Simulation summary

Experiment gives unstrained CsCl (Pm-3m) a band gap of 8.4 eV (approximate, exciton absorption not clearly separated, optical absorption). With GW (G0W0 from LDA), we obtain for α-cesium chloride (Pm3̄m) (-0.75% (001) biaxial strain) a theoretical band gap of 7.9 eV.
Calculations on ReWO₆ (P4/mmm) with PBEsol yield a volume of 14 Å³/atom.
With PBE, we obtain for a sheet of ScFeCl6 (-1% biaxial strain in its plane) a largest spin moment on one atom of 3.838 μB, an energy relative to the unstrained cell of 0.891 meV/atom and a mean in-plane stress, positive in tension of -0.335 N/m.
With AM05+SOC, we obtain for C15 Bi₂K (remark: doubtful: the k-mesh, or the interpolation on it, may be too coarse) a density of states within about 0.2 eV of the Fermi level of 0.493 states/eV per atom.